- breaking by water, helped by NH₃, of the Si-Si bond of an edge SiF₂-Si on a ten-atom silicon cage capped with H (a (100)-face cluster model of silicon), in aqueous solution, microsolvated by 3 extra waters, 1 mol/L etchant, associative route: ωB97M-V/C-PCM//B3LYP-D4 (remark: this method missed its lab check) Gibbs free energy barrier at 25 °C (largest rise from the reactants or any preceding minimum) 33.9 kJ mol⁻¹, decadic logarithm of the Eyring–Polanyi rate per bond in s⁻¹ at 25 °C with etchant at 1 mol dm⁻³ 6.8
- hydroxylated wurtzite ZnO(0001), with 5.6 bridging OH per nm², Sn atom (in C7H19N2Sn; bonded to 2 N and C, and to 2 O of the surface) of the adsorbed product of the step O-H* + Sn(iPr)(NMe2)3 → O-Sn(iPr)(NMe2)2* + HNMe2, coverage 0.92 per nm²: r²SCAN+rVV10 (remark: the slab has an unscreened polarization field; the product may have lower forms) minimum Sn–N bond length 2.17 angstrom, distance from Sn to its farthest bonded N neighbor 2.20 angstrom, bond distance R(Sn–C) 2.19 angstrom, closest Sn–O contact distance to the surface 1.98 angstrom, distance from Sn to the farthest surface O atom bonded to it 2.10 angstrom, height along the surface normal, measured from the adsorbate-free slab's topmost heavy atom 1.4 angstrom